Formula & Space group & Case & Functional & Remark & Result & experiment \\
\hline
rhombohedral Cd$_2$Zn$_3$S$_3$Te$_2$ & R3m & - & SevenNet-l3i5 (machine-learned potential) & - & formation energy -0.55 eV per atom & - \\
CdZnO2 & P3m1 & (11-20) surface, 5.1 Å film & LDA & doubtful: it includes the strain energy of another functional's geometry & surface energy 1.16 J/m² & - \\
Fe & Fm-3m & (111) surface, 3.9 Å film & PBE & doubtful & surface energy 2.53 J/m² & Fe (Im-3m): mean surface energy = 2.1 J/m² (generally measured just below the melting point) \\
CsCl-type TiRu & - & Vac$_\text{Ti}^{0}$ center, Ru-rich case, periodic cell with 32 atoms & PBEsol & - & formation energy 2.58 eV & - \\
corundum-type V$_2$O$_3$ & - & (0001) slab, 4.8 Å thin film & AM05 & - & work function 2.68 eV & V2O3 (R-3c): work function = 4.9 eV (average for clean surface) \\
theta-Al$_2$O$_3$ & - & (100) slab, 5.8 Å thin film & LDA & - & electron affinity 3.28 eV & Al2O3 (phase not stated): electron affinity = 1.35 eV \\
trigonal TaTi$_3$N$_4$ & P$\bar{3}$m1 & Vac$_\text{Ta}^{0}$ center, relative to the pure elements, supercell of 32 atoms & PBE & - & formation energy 2.16 eV & - \\
monoclinic Li$_6$AsPO$_8$ & Pm & - & HSE06@PBE & - & calculated band gap 6.39 eV & - \\